Simulation summary

| compound | symmetry | theory | D(E) averaged from about 0.2 eV below to about 0.2 eV above E<sub>F</sub> [states/eV per atom] | spin polarization ratio near the Fermi energy [%] | largest local spin magnetic moment μ<sub>spin</sub> [Bohr magnetons] |
|---|---|---|---|---|---|
| CrIr<sub>7</sub> | #225 | r2SCAN meta-GGA | 0.771 | 19.54 | 2.719 |